Simulation summary

Ba2TaVS6 in C2/m was studied in r2SCAN meta-GGA, where its electric field gradient Vzz at V equals 6.05 ×10²¹ V/m², its V quadrupolar asymmetry parameter ηQ equals 0.92, its absolute value of eQV_zz/h at the vanadium nucleus equals 7.61 MHz and its highest pure quadrupole resonance frequency of vanadium equals 1.48 MHz.